At the r2SCAN+rVV10 level, the (001) surface of SnSbBS4 (P21) (ending in SbS over BS, from the bulk band edges) shows an electron affinity of 3.66 eV.
At the r2SCAN meta-GGA level, the (001) face of Gd2Ti4O11 (C2/c) (outermost layer 2 O, subsurface GdTiO, from the bulk band edges) shows an electron affinity of 3.17 eV.
At the HSE06 hybrid DFT level, the (10-1) face of Sr3Al2Bi4 (C2/c) (outermost layer AlBi, subsurface Sr, from the bulk band edges) shows an electron affinity of 3.05 eV.
At the r2SCAN+U level, the (100) face of Ba2Ti6O13 (C2/m) (outermost layer Ba, subsurface O, from the bulk band edges) shows an electron affinity of 2.19 eV.
According to r2SCAN meta-GGA, the (100) face of ScMnAsO (P4/nmm) (outermost layer ScMnAsO, subsurface ScMnAsO, from the bulk band edges) has an electron affinity of 3.37 eV.
At the HSE06 hybrid DFT level, the (0001) face of copper(III) oxide (R-3c) (outermost layer Cu, subsurface 3 O, from the bulk band edges) shows an electron affinity of 5.33 eV.
According to HSE06 hybrid DFT, the (010) face of pseudowollastonite (calcium metasilicate) (C2/c) (outermost layer Ca4Si2O10, subsurface 2 Si, from the bulk band edges) has an electron affinity of 1.02 eV.
At the HSE06 hybrid DFT level, the (001) face of C5H9Cl5MoNO2 (P21) (outermost layer Cl (out of HCl), subsurface H (out of HCl) and C, from the bulk band edges) shows an electron affinity of 3.47 eV.